Calculated properties

Crystal & Theory & Remark & Schottky barrier height for holes [eV] \\
\hline
Ru3Ir gate on ZrO2 & r2SCAN with HSE06 band edges & a learned potential made the glass; doubtful & 3.316 \\